First-principles data

DD-PBE0 gives a self-trapped hole center in the peroxide configuration (q = +2) in a-InGaZnO4 (quench rate 270 K ps⁻¹) (mean of sites at the valence band edge, Fermi level at the conduction band edge, with respect to the perfect film) (remark: a learned potential made the glass; not checked against measurements, and a related check on crystals missed) a formation energy (charge +2) of 4.40 eV. HISS gives interstitial H near the interface of a-SiO2 on a-InGaZnO4 (interface model 2) (0.6 Å from interface 1 in a-InGaZnO4, bonded to 1 O for q = +1 and to 1 In + 1 Zn for q = -1, E_F at the VBM of a-InGaZnO4, relative to H2 molecules) (remark: one site in one model; not checked against measurements) a formation energy (charge -1) of 3.84 eV. optB88-vdW//rev-vdW-DF2 gives adsorbed IrO(CH2CHCHCH2) on Ir(111) (remark: the same calculation in rev-vdW-DF2 missed its lab check) a formation energy (against Ir(s), CH4(g), H2O(g) and H2(g)) of 4.09 eV. RPBE//rev-vdW-DF2 predicts that adsorbed CHCHCCHO on Ru(10-15) (remark: the same calculation in rev-vdW-DF2 missed its lab check) has a formation energy (against CH4(g), H2O(g) and H2(g)) of 5.14 eV. rev-vdW-DF2 gives adsorbed CF3CO on Rh(111) (remark: this method missed its lab check) a formation energy (against H2O(g), CH4(g), HF(g) and H2(g)) of 3.63 eV. HSE06 gives amorphous Ga2O3 with one O atom replaced by Cl (for E_F at the conduction band minimum and ½Cl2 and ½O2 reservoirs, at the oxygen site formerly bound to gallium at 1.83, 1.91 and 1.92 Å) (remark: a learned potential made the glass; not checked against measurements; one site in one model; the ion has left its site, so it's more like an interstitial near a neutral vacancy) a formation energy (charge -1) of 3.21 eV. RPBE//rev-vdW-DF2 gives adsorbed BF on Mo(111) (remark: the same calculation in rev-vdW-DF2 missed its lab check) a formation energy (against BH3(g), HF(g) and H2(g)) of -2.12 eV. RPBE//rev-vdW-DF2 gives MoNCl2 adsorbed on the Mo/N-terminated (001) surface of β-Mo2N (remark: the same calculation in rev-vdW-DF2 missed its lab check) a formation energy (against Mo(s), HCl(g), NH3(g) and H2(g)) of -1.83 eV. r2SCAN gives an O vacancy near the interface of SiO2 on Si3N4 (5.2 Å into the amorphous SiO2 from interface 2, at a site bonded to 2 Si, Fermi level at the VBM of amorphous Si3N4, against O2 molecules) (remark: one site in one model; not checked against measurements) a formation energy (charge +1) of 6.20 eV and a formation energy (charge 0) of 5.46 eV. HISS gives an O vacancy near the interface of amorphous Al2O3 on cubic bixbyite In2O3(001) (1.9 Å into the amorphous Al2O3 from interface 2, at a site bonded to 3 Al, Fermi level at the VBM of bixbyite In2O3, against O2 molecules) (remark: one site in one model; a lower structure may be missing; not checked against measurements) a formation energy (charge +2) of -3.99 eV. HSE06 (relaxed in HSE06) gives an interstitially incorporated N2 molecule in amorphous indium-gallium oxide (In:Ga molar ratio of 3:1) (void-adjacent site where it sits as molecular N2 in charge state 0, one N bonded to In at 2.41 Å and the other to no metal, E_F at the CBM, relative to N2 gas) (remark: a learned potential made the glass; not checked against measurements; without dispersion; one site in one model) a formation energy (charge 0) of 1.87 eV. r2SCAN predicts that interstitial H near the interface of SiO2 on 4H-SiC(1-100) (2.9 Å into the 4H-SiC from interface 1, bonded to 1 C + 1 Si at charge +1, bonded to 3 Si at charge -1, Fermi level at the VBM of 4H-SiC, against H2 molecules) (remark: one site in one model; its depth differs with its charge; not checked against measurements) has a formation energy (charge -1) of 3.81 eV. rev-vdW-DF2 predicts that adsorbed CF3C(O)2CHC(O)CF(O)O on Cu(111) (remark: this method missed its lab check) has a formation energy (against H2O(g), CH4(g), HF(g) and H2(g)) of 11.10 eV. HSE06 predicts that O-site N in amorphous In-Ga mixed oxide ([In]:[Ga] = 2:1) (O site originally coordinated by Ga (1.85 Å) and two In (2.07, 2.11 Å), E_F at the CBM, referenced to ½N2 and ½O2) (remark: a learned potential made the glass; not checked against measurements, and a related check on crystals missed; a single hole may be bound too weakly; one site in one model; may include the glass's own relaxation) has a formation energy (charge 0) of 4.73 eV. rev-vdW-DF2 predicts that Rh(C2H5)(PF3)2 on Al/Rh-terminated RhAl(110) (remark: this method missed its lab check) has a formation energy (against Rh(s), CH4(g), HF(g), PH3(g) and H2(g)) of -3.67 eV. rev-vdW-DF2 gives SiI2OC(CH3)(CHC(CH3)(O)) adsorbed on Si-terminated MnP-type RhSi(011) (axes b < a < c) (remark: this method missed its lab check) a formation energy (against CH4(g), H2O(g), SiH4(g), HI(g) and H2(g)) of 0.07 eV.